Calculated properties

[r²SCAN with HSE06 band edges] ordered Ga0.125Al0.875N in Cm, Re atom occupying an Al lattice site, an ordered alloy, on the 4b site with 4 N neighbours at a mean 1.89 Å (remark: such peaks were too low in GaN): emission peak energy for radiative electron capture in charge state +2 = 2.15 eV
[B3LYP-D4/C-PCM] aqueous cleavage of the Hf-O bond of Hf(OH)3-OTi(OH)3 (a cluster model of doped or mixed HfO2) by acid hydrolysis with H3O⁺, 3 further explicit waters, etchant at 1 mol/L, hydrolysis (remark: this method missed its lab check; the metal has fewer neighbors than in many solids, so may react far more easily than its film; the metal may hold too few waters; ωB97M-V's barriers on metals are below measured ones; forms with a further bridge, which can be much lower, were left out): ΔG at 25 °C from the lower to the upper of the two points defining the ωB97M-V barrier = 82.2 kJ mol⁻¹